First-principles data

At the r²SCAN level, NaBiNi2O6 in P312 shows a highest magnetic moment on any atom of 1.56 μB, a J_s of 0.00 T and an E(lowest non-FM order) − E(FM) of -4 meV per magnetic atom.
According to r²SCAN, Ra₃CoScO₆ in Cmcm, No. 63 has a highest magnetic moment on any atom of 2.70 μB, a J_s of 0.00 T and an E(lowest non-FM order) − E(FM) of -7.1 meV per magnetic atom.
According to r2SCAN+rVV10, GdIBrCl in Cmc21 (remark: the magnetic order is undecided) has a highest magnetic moment on any atom of 6.99 μB, a J_s of 0.68 T and an E(lowest non-FM order) − E(FM) of 0.0 meV per magnetic atom.
At the r²SCAN level, UIr₂Si₂ in P4/nmm, No. 129 shows a highest magnetic moment on any atom of 2.17 μB, a J_s of 0.00 T, a magnitude of the spin polarization at the Fermi level of 0.0 % and an E(lowest non-FM order) − E(FM) of -39 meV per magnetic atom. When it is measured, the ordered moment is 0.1 μB (CaBe2Ge2 type, for U, neutron diffraction).